Calculations on CoMoPt2 [#11] with r2SCAN yield a magnetic moment per atom of 0.00 Bohr magnetons per atom.